First-principles data

DD-r²SCANH with spin-orbit coupling run on LiHgAsS4 (I-4) finished: calculated E_g = 3.15 eV
r2SCAN run on Li2Cd3GeTe3Se3 (#1) finished: average volume per atom = 28.2 Å^3/atom
r²SCAN+rVV10 run on HfCl2 (P63/mmc), temperature: 300 finished: largest eigenvalue of κ_lat (r2SCAN, phonon BTE, T = 300 K) = 66.91 W/mK, r2SCAN-BTE orientationally averaged lattice thermal conductivity at 300 K in the isotopically pure limit = 49.38 W/mK, relative weight of four-phonon processes in the scattering of heat-conducting phonons at 300 K (r2SCAN Boltzmann transport) = 7.0 %, phonon MFP at 50% of cumulative κ_L at 300 K from the Boltzmann transport equation with r2SCAN = 142.4 nm, r2SCAN-BTE κ_l ∥ a at 300 K = 66.91 W/mK, b-axis lattice thermal conductivity at 300 K from the Boltzmann transport equation with r2SCAN = 66.91 W/mK
r2SCAN run on CaMg (Pm-3m) finished: minimum over directions of the r2SCAN phonon-limited resistivity ρ at 300 K = 8.22 uOhm cm, r2SCAN electrical resistivity anisotropy ratio (max/min) = 1.00, phonon-limited resistivity at 77 K from the Ziman formula (r2SCAN) = 1.35 uOhm cm, phonon-limited temperature coefficient of resistivity α (r2SCAN, 300 K) = 0.358 % per K, Drude mean free time of electrons at 300 K from the r2SCAN functional = 16.5 fs, ħω_p (r²SCAN) = 6.02 eV
Meep, on r²SCAN with the gap of HSE06 run on ordered Cu2SiSe0.5S2.5 (#1) (remark: a lower bound) finished: polarization extinction ratio (PER) of the wire grid at 248 nm = 66.1 dB
r²SCAN+rVV10 run on BaZrTe3 (#62), temperature: 300 finished: lattice contribution to the c-axis thermal conductivity at 300 K from Boltzmann transport theory at the r2SCAN level = 0.97 W/mK
HSEsol run on CuTiO3 (#2) (remark: without LO-TO splitting) finished: highest Γ-point phonon frequency = 770 cm^-1
r2SCAN run on CdAlSiAs3 (#4), (1 0 0)-oriented surface finished: ionization potential (IP) = 5.53 eV
HSE06 run on HfMo6S8 (#148) finished: calculated minimum direct band gap = 1.00 eV, calculated band gap including spin-orbit coupling = 0.88 eV
HSE06 run on Pb2BiSn2PTe4 (#8) (remark: without spin-orbit coupling) finished: calculated E_g = 0.45 eV
HSEsol, of the electrons alone, at long wavelengths run on Hg2GaSCl2 (C2/m) finished: birefringence Δn = 0.820, optical refractive index = 2.114
r2SCAN run on Pd4Au5 (#12) finished: modulus of rigidity = 44 GPa, modulus of elasticity = 122 GPa